compound & space group & system & functional & remark & specific surface energy [J m⁻²] \\
\hline
Bi$_{3}$O$_{5}$ & C2/m, No. 12 & (1 1 $\bar{1}$) face & r2SCAN+rVV10 & perhaps lowered by a distortion & 0.52 \\
FeMo$_{2}$B$_{2}$ & P4/mbm, No. 127 & (2 1 1) face & r²SCAN & - & 3.14 \\
DyThNi4 & F-43m & (100) surface, no spin & r²SCAN & - & 1.25 \\
TlSeS & C2 & (42-3) surface & r2SCAN+rVV10 & - & 0.35 \\